Computed values

| crystal | case | method | remark | Si 2p binding energy shift with respect to the same atom without the defect [eV] |
|---|---|---|---|---|
| amorphous Al2O3 on amorphous SiO2 | Si atom (bonded to 3 O at 1.64 to 1.72 Å and 1 Al at 2.58 Å; 1.3 Å from the defect's centre; 0.2 Å into the amorphous SiO2 from the interface) at an O vacancy (charge 0; 0.5 Å into the amorphous SiO2 from the interface) in a stack | HSE06 ΔSCF | atoms' shifts narrowly missed their lab check; one small model of the interface; the frozen core made Si's shifts 12% too large in test molecules | -0.64 |